Simulation summary

We ran DFT (r2SCAN) on Mn2Sr3O6 (R-3c, rhombohedral) and found that its highest spin magnetic moment among all atomic sites is 4.420 Bohr magnetons. When Cu2Co3 (C2/m, monoclinic) (under biaxial strain of +1.6% in the (100) plane, other dimensions fixed) is calculated with DFT (PBE), the total magnetic moment per atom is 0.99 μ_B/atom. When a sheet of PtSe2 is calculated with hybrid DFT (HSE06), the ionisation energy is 6.19 eV. We ran DFT (r2SCAN) on ZrS2 (zirconium disulfide) (Pca2_1, orthorhombic) (uniaxially strained by -0.75% along [100]) and found that its theoretical band gap Eg is 1.28 eV. Experimentally, unstrained ZrS2 (phase not stated) has a band gap of 1.7 eV (bulk). When rock-salt lithium chloride (Fm-3m, cubic) (12 GPa) is calculated with DFT (r2SCAN), the average electron effective mass is 0.39 m0. When clinocervantite (antimony tetroxide) (uniaxial strain ∥ [001]: +1.6%, transverse dimensions constant) is calculated with PBEsol+D3(BJ), the average electron effective mass is 0.77 m0. When Sn2CSe6 (C222, orthorhombic) (4.5 GPa) is calculated with PET-OMat-S+D3(BJ) (machine-learned potential), the volume is 29.1 Å^3/atom. When B2 nickel monoaluminide is calculated with AM05 (remark: without LO-TO splitting), the highest Γ-point phonon frequency is 309 cm-1. We ran DFT (PBE) on AlInO3 (Cm, monoclinic) and found that its length of lattice vector a is 12.30 Å, its lattice parameter b is 3.179 Å, its unit-cell edge length c is 5.968 Å, its density is 5.439 g/cc, its mean nearest-neighbour (NN) spacing is 1.912 Å and its β angle of the conventional unit cell is 96.87 deg. We ran GFN1-xTB (tight binding) on ScGa5N6 (R3, rhombohedral) and found that its C44 is 32.55 GPa, its Poisson's ratio (Voigt–Reuss–Hill average) is 0.320, its longitudinal sound speed in the polycrystalline material is 5.422 km/s, its transverse wave speed cT in a polycrystalline solid is 2.792 km/s and its Debye temperature from elastic wave velocities is 403.6 K. We ran GW (G0W0@PBE) on SnGeSi6 (P-42m, tetragonal) and found that its theoretical band gap Eg is 0.55 eV. When ZnMn2S3 (C2/m, monoclinic) (C2/m ordering) is calculated with DFT (PBEsol) (remark: not the ground state), the total magnetic moment per atom is 1.49 μ_B/atom.